First-principles data

With SCAN+rVV10, we obtain for the In6PtSr2 (10-10) surface (space group P-3m1) (11.2 Å film) (remark: doubtful) a near-Fermi-level density of states (DOS, window half-width ≈ 0.2 eV) of 0.407 states/eV per atom. With r²SCAN, we obtain for a 2D sheet of Ti2Hf2Se5Te3 (space group Pm) (2 layers) a near-Fermi-level density of states (DOS, window half-width ≈ 0.2 eV) of 0.258 states/eV per atom. With MVS, we obtain for a (111) film of YbSn3 (about 11 Å thick) a near-Fermi-level density of states (DOS, window half-width ≈ 0.2 eV) of 0.334 states/eV per atom. With GGA-PBEsol, we obtain for the CuY3Mg3Si2 (10-10) surface (space group P-62m) (6.2 Å film) a near-Fermi-level density of states (DOS, window half-width ≈ 0.2 eV) of 0.597 states/eV per atom. Calculations on a thin (110)-oriented layer of AlRh2Nb (about 8 Å thick, with Cd for the outermost Al) with optB88-vdW (remark: doubtful) yield a near-Fermi-level density of states (DOS, window half-width ≈ 0.2 eV) of 0.709 states/eV per atom. Calculations on the Pd3Te2 (110) surface (space group Cmcm) (11.1 Å film) with OFR2 (remark: doubtful) yield a near-Fermi-level density of states (DOS, window half-width ≈ 0.2 eV) of 0.514 states/eV per atom. With r²SCAN, we obtain for Al3NiY3Ge2 (space group P-62m) a near-Fermi-level density of states (DOS, window half-width ≈ 0.2 eV) of 0.472 states/eV per atom. Calculations on the (100) surface of CaZn2GaSi (space group I-4m2) (4.0 Å film) with DFT-LDA (remark: doubtful) yield a near-Fermi-level density of states (DOS, window half-width ≈ 0.2 eV) of 0.433 states/eV per atom. With GGA-PBEsol, we obtain for the Cu5Ni4 (110) surface (space group I4/mmm) (10.5 Å film) a near-Fermi-level density of states (DOS, window half-width ≈ 0.2 eV) of 1.315 states/eV per atom, a spin polarization ratio near the Fermi energy of -46.64 % and a largest local magnetic moment (spin contribution) of 0.311 μ_B. Calculations on the (11-20) surface of BaIrNiZn (space group R3m) (6.4 Å film) with r2SCAN+rVV10 (remark: doubtful: the cells may differ in a second way, such as a distortion that only some of them made, so their differences needn't come from the stated change) yield a near-Fermi-level density of states (DOS, window half-width ≈ 0.2 eV) of 0.644 states/eV per atom. With HSE, we obtain for the SnAgNb4C2 (11-20) surface (space group P-6m2) (4.8 Å film) a near-Fermi-level density of states (DOS, window half-width ≈ 0.2 eV) of 0.520 states/eV per atom. With HSE, we obtain for a thin (100)-oriented layer of Cu8Pd (about 12 Å thick ({110} on the underlying cubic axes), with Ag for the outermost Cu) (remark: doubtful) a near-Fermi-level density of states (DOS, window half-width ≈ 0.2 eV) of 0.215 states/eV per atom. Calculations on the (001) surface of FePd3Au (space group C2/c) (9.0 Å film) with r²SCAN yield a near-Fermi-level density of states (DOS, window half-width ≈ 0.2 eV) of 0.613 states/eV per atom, a spin polarization ratio near the Fermi energy of -56.36 % and a largest local magnetic moment (spin contribution) of 3.606 μ_B. With DFT-LDA, we obtain for the Ni3Ti5 (110) surface (space group P4/mmm) (8.4 Å film) a near-Fermi-level density of states (DOS, window half-width ≈ 0.2 eV) of 1.189 states/eV per atom. With r2SCAN+rVV10, we obtain for Ni4Rh (space group I4/m) a near-Fermi-level density of states (DOS, window half-width ≈ 0.2 eV) of 1.069 states/eV per atom, a spin polarization ratio near the Fermi energy of -73.28 % and a largest local magnetic moment (spin contribution) of 0.847 μ_B. Calculations on a thin (001)-oriented layer of Cu4Au5 (about 7 Å thick, with Ag for the outermost Au) with r²SCAN yield a near-Fermi-level density of states (DOS, window half-width ≈ 0.2 eV) of 0.251 states/eV per atom. Calculations on Ir3Pt (space group R-3m) with HSE yield a near-Fermi-level density of states (DOS, window half-width ≈ 0.2 eV) of 0.739 states/eV per atom and a mean Fermi velocity ⟨vF⟩ of 7.023 10⁵ m/s. With HSE, we obtain for Ir3Ru (space group Pm-3m) a near-Fermi-level density of states (DOS, window half-width ≈ 0.2 eV) of 0.713 states/eV per atom and a mean Fermi velocity ⟨vF⟩ of 8.197 10⁵ m/s. With optB88-vdW, we obtain for BiRhSr (space group P21/m) a near-Fermi-level density of states (DOS, window half-width ≈ 0.2 eV) of 0.513 states/eV per atom. Calculations on the AgAuPt2Sc4 (11-20) surface (space group R-3m) (9.3 Å film) with r2SCAN+SOC yield a near-Fermi-level density of states (DOS, window half-width ≈ 0.2 eV) of 0.763 states/eV per atom. Calculations on GaCuAu4 (space group Cmmm) with r2SCAN+D3(BJ)-ATM yield a near-Fermi-level density of states (DOS, window half-width ≈ 0.2 eV) of 0.281 states/eV per atom. Calculations on ZnMgSr (space group P4/nmm) with DFT-LDA yield a near-Fermi-level density of states (DOS, window half-width ≈ 0.2 eV) of 0.709 states/eV per atom. With rVV10, we obtain for a sheet of MoVSe2Te2 (space group Pm) (3 layers) a near-Fermi-level density of states (DOS, window half-width ≈ 0.2 eV) of 0.603 states/eV per atom, a spin polarization ratio near the Fermi energy of -25.52 % and a largest local magnetic moment (spin contribution) of 0.693 μ_B. Calculations on SnPd2Sc2 (space group R-3m) with r²SCAN yield a near-Fermi-level density of states (DOS, window half-width ≈ 0.2 eV) of 0.210 states/eV per atom.